Q: What does r2SCAN give for a (131)-oriented surface of monoclinic ScTa2C3 (space group C2/m)?
A: The work function φ is 3.60 eV.

Task: estimate the r2SCAN result for the (001) surface of Pt2Si (space group I4/mmm).
Answer: work function φ 5.07 eV
In the lab, Pt2Si (I4/mmm) shows a work function of 5.6 eV (approximate mid-value of reported values).

Task: estimate the r2SCAN result for tetragonal TbNi2Ge2 (space group I4/mmm).
Answer: ΔH_f -0.73 eV/atom

Q: What does r2SCAN give for orthorhombic LuAsSe (space group Pnma)?
A: The ΔH_f is -1.53 eV/atom.

Q: What does a search for surface states (r²SCAN) give for PbSb2O6-type strontium metaantimonate (remark: may differ on a face or cut of like energy)?
A: The computed energy depth to which empty surface states extend into the bandgap is 0.00 eV, the computed energy by which filled surface states extend into the bandgap is 0.30 eV and the computed portion of the bandgap spanned by surface states is 0.30 eV.

Q: What does r2SCAN give for monoclinic Cs8Hg7NiH8F48 (space group Cm)?
A: The total magnetic moment per atom is 0.00 μ_B/atom.

Task: estimate the r2SCAN result for a (0001)-oriented surface of hexagonal Nb3AlC2 (space group P63/mmc).
Answer: r2SCAN molecular adsorption energy of H2 -0.66 eV

Task: estimate the HSE06 result for orthorhombic YGaN2 (space group Pna21).
Answer: electron Fermi-surface complexity factor calculated with the HSE06 hybrid functional 1, HSE06 electron effective mass along the lightest direction 0.33 m₀, HSE06 electron effective mass along the heaviest direction 0.38 m₀, smallest HSE06-calculated vertical energy difference between the electron band and the next band near the CB edge 0.37 eV, assured electron Fermi-surface complexity factor N_v*K* at the HSE06 level 1 and assured electron DOS mass m_de calculated with the HSE06 hybrid functional 0.35 m₀

Task: estimate the r2SCAN result for a (101)-oriented surface of rutile tantalum dioxide (space group P42/mnm).
Answer: specific surface energy 1.31 J/m2

Q: What does r2SCAN give for orthorhombic Ti12SnSb3 (space group Pmmm)?
A: The ρ is 6.12 g/cm³, the decomposition energy (negative if stable) is 3 meV per atom, the cohesive energy (E_coh) is 4.61 eV/atom and the D(E_F) is 0.86 per eV per atom.

Q: What does r2SCAN give for orthorhombic ZnAl2GeN4 (space group Pmn21)?
A: The total magnetic moment per atom is 0.00 μ_B/atom.

Task: estimate the r²SCAN+rVV10 result for the neutral V_{Cu} defect in tetragonal Li4CuAgGe2 (space group I-42d) (in the copper-rich limit).
Answer: defect formation enthalpy ΔH_f 0.95 eV

Task: estimate the r²SCAN+rVV10 result for tetragonal Hg24Zn7RhSe32 (space group I-42m).
Answer: ρ 7.54 g/cm³, decomposition energy (negative if stable) 51 meV per atom, cohesive energy (E_coh) 2.24 eV/atom and D(E_F) 0.01 per eV per atom

Q: What does r²SCAN+rVV10 give for monoclinic K4Pt2C4H (space group Cm) (remark: the magnetic order is undecided)?
A: The total magnetic moment per atom is 0.06 μ_B/atom.

Task: estimate the r2SCAN result for a (203)-oriented surface of tetragonal MnFe2Co3 (space group P4/mmm).
Answer: specific surface energy 2.82 J/m2

Q: What does PBEsol give for triclinic Zr15N16 (space group P-1) (compare: elements)?
A: The volume V from the PBE functional revised for solids (PBEsol) is 12.07 Å^3/atom and the PBEsol formation energy is -1.882 eV/atom.